Computed values

According to harmonic transition-state theory on optB88-vdW//rev-vdW-DF2, the reaction COOH* → CO* + OH* on Mo/Si-terminated tetragonal MoSi2(110) (remark: the same calculation in rev-vdW-DF2 missed its lab check on barriers) has a log10 of the forward rate constant in s⁻¹ (200 °C) of 8.1, a log10 of the forward rate constant in s⁻¹ (300 °C) of 9.1, a log10 of the forward rate constant in s⁻¹ (400 °C) of 9.8 and a log10 of the backward rate constant in s⁻¹ (300 °C, per site at unit coverages) of -3.7.

According to harmonic transition-state theory on r2SCAN+rVV10//rev-vdW-DF2, the reaction CH3C(CH)C(CH2)CH3* → CH3C(C)C(CH2)CH3* + H* on Ru/Si-terminated CsCl-type RuSi(110) (remark: the same calculation in rev-vdW-DF2 missed its lab check on barriers) has a log10 of the forward rate constant in s⁻¹ (200 °C) of 9.5, a log10 of the forward rate constant in s⁻¹ (300 °C) of 10.3, a log10 of the forward rate constant in s⁻¹ (400 °C) of 11.0 and a log10 of the backward rate constant in s⁻¹ (300 °C, per site at unit coverages) of 10.3.